DFT results

Si2CGe (100) in Pmn21, orthorhombic, 10.2 Å film
functional: LDA
ionization energy: 4.97 eV